First-principles data

According to r2SCAN+U, RbBaMoF₆ (P3̄1c, #163) has a hole eff. mass (ab plane) of 34 m0. According to r2SCAN+rVV10, GaGeCl (Cmcm, #63) has a hole effective mass along the a axis of 0.059 m0, a hole mass parallel to the c-axis of 2.4 m0 and a hole mass along the b-axis of 6.1 m0. According to r2SCAN+rVV10, C₇H₁₅N₃O₅ (P2₁, #4) has a hole mass along the b-axis of 13 m0 and a mh* (2° from a) of 42 m0. According to r2SCAN meta-GGA, KNaPrTaO5 (P4/nmm) has a hole eff. mass (ab plane) of 1.3 m0. According to r2SCAN+rVV10, Rb₂YGaCl₆ (R3̄, #148) has a hole eff. mass (ab plane) of 1.1 m0 and a hole mass parallel to the c-axis of 1.4 m0. At the r2SCAN meta-GGA level, Ca₆N₃I₂Br (P3̄m1, #164) shows a hole eff. mass (ab plane) of 3.6 m0 and a hole mass parallel to the c-axis of 19 m0. According to r2SCAN+rVV10, CsRbNa₂S₂ (P4mm, #99) has a hole eff. mass (ab plane) of 1.8 m0 and a hole mass parallel to the c-axis of 4.2 m0. At the r2SCAN+rVV10 level, Au(O₂)F (C222₁, #20) shows a hole mass along the b-axis of 1.2 m0, a hole effective mass along the a axis of 2.9 m0 and a hole mass parallel to the c-axis of 3.0 m0. At the r2SCAN meta-GGA level, BaLaMgRuO₆ (I4̄, #82) shows a hole eff. mass (ab plane) of 3.9 m0 and a hole mass parallel to the c-axis of 2.4 m0. At the r2SCAN meta-GGA level, PrZn₃As₃ (P6₃/mmc, #194) shows a hole eff. mass (ab plane) of 0.33 m0 and a hole mass parallel to the c-axis of 0.65 m0. At the r2SCAN meta-GGA level, SrAgPoF (P4/nmm, #129) shows a hole eff. mass (ab plane) of 0.36 m0. At the r2SCAN+rVV10 level, C16H17BrO4 (P21) shows a hole mass along the b-axis of 15 m0 and a hole mass parallel to the c-axis of 22 m0.